Calculated properties

When Bi₃PoCl₇ (space group P3m1) is calculated with r2SCAN+rVV10, the conduction-band effective mass is 0.53 m_e.